DFT results

| Formula | Symmetry | System | Functional | E$_{bind}$ (single B interstitial) [eV] | Excess volume of the cell with one added B atom over the pristine cell [Å³] | Difference in total cell magnetic moment (with minus without one interstitial B atom) [μB] |
|---|---|---|---|---|---|---|
| orthorhombic Ca$_{4}$La$_{4}$IrPd$_{31}$Al$_{8}$ | Pmmm | interstitial B | r2SCAN | 3.16 | 6.0 | 1.27 |
| Y8Rh3Pd21 | P4/mmm | interstitial B | r2SCAN | 3.17 | 4.4 | 3.23 |